Calculated properties

orthorhombic Tl$_{3}$VSe$_{2}$S$_{2}$ (space group Fmm2) by vdW-DF2 => energy relative to the composition-weighted average of Tl$_{3}$VS$_{4}$ and Tl$_{3}$VSe$_{4}$ in their I-43m forms -3.060 meV atom⁻¹